{"compound": "bilayer of H-WSTe (Te-W-S from the bottom) on H-WSTe (S-W-Te from the bottom) in AbA CbC stacking", "system": "site order: bottom to top, uppercase = anion", "method": "rev-vdW-DF2", "remark": "not checked against measurements", "ω_shear (rigid layers) [cm⁻¹]": 4.8, "rigid-layer compressional mode frequency [cm⁻¹]": 22.5}